First-principles data

With r2SCAN+rVV10, we obtain for the reaction Si-Si + CH3OH → Si-OCH3 + H-Si of one molecule with one Si-Si bond in hydrogenated amorphous SiC with 42 atomic percent hydrogen (simulated as Si40C44H60) (at one 2.39 Å bond picked for a low transition state, with the attacked Si bonded to 2 C and 2 Si, and the leaving Si to 1 H, 2 C and 1 Si at angles of 98°, 116° and 116° to the bond, in the product) (remark: the glass is a bond-switching model) an attacked silicon to leaving silicon distance of 3.73 Å, an interatomic distance from the attacked Si center to the O of the reacting molecule of 1.67 Å, a distance between the O of the molecule and the transferred H of 2.49 Å and a r(leaving Si···transferred H) of 1.48 Å.